First-principles data

compound	case	theory	remark	result
Si at the (11-24)[1-100] symmetric tilt grain boundary in hcp Ru	interstitial, 3.1 solute atoms per nm²	DFT (r2SCAN)	-	shortest Si-Ru distance 2.30 Å; Bader charge of the Si solute 0.84 e; expansion normal to the boundary, relative to the clean one 0.27 Å
(110) NiAl with 1.1 F nm⁻² on its terrace	etch step *Ni + *F → NiF(g) (the Ni is an adatom, and takes F from the terrace), 0.92 nm² cell	rev-vdW-DF2//r2SCAN+rVV10	not checked against measurements; another form of the site takes a further ligand with no barrier; the open-shell product is less sure	reaction energy (to the separated products) 4.02 eV